Simulation summary

At the PBE level, Mg2ZnS3 [Immm] shows a theoretical density of 3.333 g/cm³, a mean nearest-neighbour distance of 2.576 angstrom, a lattice parameter along the a axis of 3.670 angstrom, a b lattice parameter of 5.192 angstrom, a c-axis lattice parameter of 10.99 angstrom and a mean distance d_avg of the 6 nearest atoms from the S site of 2.594 angstrom. According to LDA, InAl5N6 [No. 156] has a lattice parameter along the a axis of 3.152 angstrom, a c-axis lattice parameter of 15.34 angstrom, a theoretical density of 4.198 g/cm³, a mean nearest-neighbour distance of 1.895 angstrom, a min. Al–1NN distance of 1.865 angstrom and a distance from Al to its farthest first-shell neighbor of 1.909 angstrom. According to PBE, NbC [P-6m2] (on the lattice of NbN) has a mean nearest-neighbour distance of 2.235 angstrom and a mean distance d_avg of the 6 nearest atoms from the C site of 2.235 angstrom. According to PBEsol, In3GaP3Sb [No. 6] (under uniaxial strain of +1% in the [010] direction) has an E_strain of 0.612 meV atom⁻¹ and a longitudinal stress in uniaxial tension (+) or compression (−) of 0.781 GPa.